Computed values

A neutral gallium monovacancy (V_Ga) (next to 5 Al and 7 Ga) in ordered Ga0.5Al0.5 [Pm] (32-atom supercell) was studied in PBEsol, where its average outward relaxation of the first-neighbor shell around the defect equals -0.078 Å and its maximum change in position of a host atom equals 0.151 Å.
Within PBEsol, gallium at the molybdenum position (Ga_Mo) in KLaMoO4 [P4/nmm] (1 out of 4) is found to have a unit-cell edge length a of 3.915 Å, a length of lattice vector c of 13.16 Å, an average of the 6 shortest interatomic distances from the doping site of 2.091 Å and a change in cell volume per atom of -0.624 %.
Carbon at the nitrogen position (C_N) (next to 4 Ga) in ordered In0.5Ga0.5N [P3m1] (25% C-doped, at a (0001) biaxial strain of +2.4% (ordered structure's axes)) was studied in PBE+D3(BJ), where its calculated highest occupied to lowest unoccupied eigenvalue gap equals 0.000 eV.
In the lab, Si3N4 (phase not stated) shows a mean surface energy of 1.8 J/m² (clean powder surface). Within PW91, the (0001) surface of beta-Si3N4 [P63/m] (5.9 Å film) (remark: doubtful: it includes the strain energy of another functional's geometry) is found to have a surface formation energy of 2.62 J/m².
The (110) surface of MnCoPd2 [Pmmm] (4.4-Å-thick slab) was studied in revPBE, where its total magnetic moment per atom equals 1.69 μ_B/atom.
Within r2SCAN, the (11-20) surface of rhombohedral BiAlO3 (5.4-Å-thick slab) is found to have a calculated band-gap energy of 2.80 eV.
Within WC, a slab model of the (001) surface of RhCo2 (~12 Å slab cut parallel to {110} of the cubic parent structure, with Pt occupying the outermost Co sites) is found to have a total magnetic moment per atom of 0.92 μ_B/atom.
A neutral Pt vacancy (site 2 of 3) in Pt3TeSe5 [P3m1] (36-atom cell, from the pure elements) was studied in LDA (remark: doubtful: it includes the strain energy of another functional's geometry), where its formation enthalpy equals 2.42 eV.